Simulation summary

compound  symmetry  theory  result
FeNi5As  P4/mmm  r²SCAN  average Bader volume per Fe atom 10.3 Å³; average Bader volume per Ni atom 11.5 Å³; average Bader volume per As atom 15.4 Å³
LaAg5Te4  Immm  r2SCAN+rVV10  average Bader volume per Ag atom 22.9 Å³; average Bader volume per La atom 23.4 Å³; average Bader volume per Te atom 34.7 Å³
BaSe3  P-42_1m  r2SCAN+rVV10  average Bader volume per Ba atom 26.2 Å³; average Bader volume per Se atom 28.8 Å³
Rb3AcU2Se6  C2/m  r2SCAN+rVV10  average Bader volume per Rb atom 29.1 Å³; average Bader volume per Ac atom 26.1 Å³; average Bader volume per U atom 23.4 Å³; average Bader volume per Se atom 40.5 Å³
NiCo2IrSe8  P2/m  r²SCAN  average Bader volume per Ni atom 11.4 Å³; average Bader volume per Co atom 11.3 Å³; average Bader volume per Ir atom 17.5 Å³; average Bader volume per Se atom 21.0 Å³
RbLaSi(CN2)4  I-4  r²SCAN  average Bader volume per Rb atom 29.5 Å³; average Bader volume per La atom 18.6 Å³; average Bader volume per Si atom 3.2 Å³; average Bader volume per C atom 7.2 Å³; average Bader volume per N atom 19.5 Å³
VFeSi  Amm2  r²SCAN  average Bader volume per V atom 10.0 Å³; average Bader volume per Fe atom 12.1 Å³; average Bader volume per Si atom 14.6 Å³
Mo13Mn3  Amm2  r²SCAN  average Bader volume per Mo atom 15.9 Å³; average Bader volume per Mn atom 12.7 Å³
orthorhombic perovskite NaFeF3  -  r2SCAN+U  average Bader volume per Na atom 8.2 Å³; average Bader volume per Fe atom 9.6 Å³; average Bader volume per F atom 14.3 Å³
C5H7N3OS  P-1  r2SCAN+rVV10  average Bader volume per C atom 7.4 Å³; average Bader volume per H atom 5.1 Å³; average Bader volume per O atom 16.8 Å³; average Bader volume per N atom 16.2 Å³; average Bader volume per S atom 24.1 Å³
ScZn17Al  R3m  r²SCAN  average Bader volume per Sc atom 12.7 Å³; average Bader volume per Zn atom 15.1 Å³; average Bader volume per Al atom 16.7 Å³
Ba2NbVO6  I4/mmm  r2SCAN+U  average Bader volume per Ba atom 20.8 Å³; average Bader volume per Nb atom 8.9 Å³; average Bader volume per V atom 8.0 Å³; average Bader volume per O atom 12.4 Å³